Calculated properties

SrPdSi<sub>3</sub> (100) (No. 107), 10.7 Å film / r2SCAN+SOC (remark: doubtful) / DOS near E<sub>F</sub> (about ±0.2 eV): 0.353 states/eV per atom